Computed values

Mn2MoO6 (space group #136) | PBE+U | maximum local spin moment: 3.890 Bohr magnetons
cubic silver tantalate, -3% equibiaxial strain in (001) | DFT-r2SCAN | calculated bandgap: 2.3 eV